Simulation summary

[r2SCAN+rVV10] CO on the fully Ge–H terminated Ge(111) surface, associative (non-dissociative) adsorption at 0.80 nm⁻²: sum of the net atomic Bader charges over the adsorbate = -0.01 e, adsorbate-induced shift of the vacuum level = -0.02 eV
[rev-vdW-DF2] O2 on the (111) surface of rhodium precovered with 9.9 CO species per nm², slab area 1.01 × 10⁻¹⁴ cm² per cell: Bader net charge Q_ads = -0.64 e, ΔWF on adsorption = -0.04 eV, highest-frequency harmonic mode of the adsorbate = 763 1/cm
[rev-vdW-DF2] CH3 on Al/Co-terminated CoAl(110) with 6.6 preadsorbed CO per nm², slab area 0.91 × 10⁻¹⁴ cm² per cell: Bader net charge Q_ads = -0.56 e, ΔWF on adsorption = -0.25 eV, highest-frequency harmonic mode of the adsorbate = 2891 1/cm
[rev-vdW-DF2] CH3CHI adsorbed on Ru(0001) precovered with 5.9 Cl per nm², 1.02 nm² cell: Bader net charge Q_ads = -0.02 e, ΔWF on adsorption = -0.32 eV, highest-frequency harmonic mode of the adsorbate = 3049 1/cm
[rev-vdW-DF2] C adatom on Mo(110) precovered with 6.2 Br atoms per nm², slab area 1.12 × 10⁻¹⁴ cm² per cell: Bader net charge Q_ads = -1.31 e, ΔWF on adsorption = 0.01 eV, highest-frequency harmonic mode of the adsorbate = 772 1/cm
[rev-vdW-DF2] Ti(CH3)Cl adsorbed on Si/Ti-terminated Ti5Si3(0001) (remark: the program warned about an electronic state): Bader net charge Q_ads = 0.03 e, work function change upon adsorption at one adsorbate per 1.44 nm² = -0.18 eV, highest-frequency harmonic mode of the adsorbate = 2928 1/cm
[rev-vdW-DF2] Cu(CH3C(O)CHC(CH2)O) adsorbed on Al/Cu-terminated θ-CuAl2(101) (remark: some starts fell apart, so it may be short-lived): Bader net charge Q_ads = -2.51 e, work function change upon adsorption at one adsorbate per 1.41 nm² = -0.45 eV, highest-frequency harmonic mode of the adsorbate = 3110 1/cm
[rev-vdW-DF2] SiH2CH3 adsorbed on Si-terminated IrSi(011) (axes b < a < c) precovered with 7.6 Si per nm², 1.57 nm² cell: Bader net charge Q_ads = 0.19 e, ΔWF on adsorption = -0.15 eV, highest-frequency harmonic mode of the adsorbate = 3018 1/cm
[rev-vdW-DF2] surface-bound Hf(CH2)(CH3) on (210)-oriented HfSi (silicon termination, axial lengths b < c < a): Bader net charge Q_ads = -0.18 e, work function change upon adsorption at one adsorbate per 1.07 nm² = -0.78 eV, highest-frequency harmonic mode of the adsorbate = 2946 1/cm
[rev-vdW-DF2] CCHCCC adsorbed on the Al/Ru-terminated RuAl(110) surface: Bader net charge Q_ads = -1.85 e, work function change upon adsorption at one adsorbate per 1.01 nm² = -0.20 eV, highest-frequency harmonic mode of the adsorbate = 3034 1/cm
[rev-vdW-DF2] SiH4* on Si-terminated CoSi2(111) precovered by PF3* at 1.8 nm⁻², slab area 1.12 × 10⁻¹⁴ cm² per cell: Bader net charge Q_ads = 0.00 e, ΔWF on adsorption = -0.08 eV, highest-frequency harmonic mode of the adsorbate = 2187 1/cm
[rev-vdW-DF2] BH2 coadsorbed with acac on Ir(211) (acac preadsorbed at 1.6 nm⁻²), 1.82 nm² cell, acac: acetylacetonate (remark: the layer rearranges into a lower form than its reference; an adsorbed state may be short-lived; the search may have missed a lower arrangement of the layer): Bader net charge Q_ads = 0.09 e, ΔWF on adsorption = -0.03 eV, highest-frequency harmonic mode of the adsorbate = 1731 1/cm